- a-InGaZnO4 (low density, 5.53 g/cc), metal with a share of the trapped electrons at interstitial H (charge -1; with two electrons trapped on metals): HSE06 on r²SCAN geometries (remark: such values missed their lab check; a learned potential made the glass; some sites may ionize in a larger cell; most sites include a lasting rearrangement of the glass; most sites are probably less stable than at charge +1) site-averaged magnitude of the ⁷¹Ga NMR quadrupolar coupling C_Q (7 such Ga sites) 31.0 MHz, ⁷¹Ga nuclear quadrupole coupling constant C_Q (smallest absolute value, 7 sites with Ga in that position) 15.5 MHz, maximum magnitude of C_Q(⁷¹Ga) over 7 such Ga sites 60.4 MHz, standard deviation (1σ) of the magnitude of the ⁷¹Ga quadrupolar coupling constant C_Q over 7 sites where that atom is Ga 16.1 MHz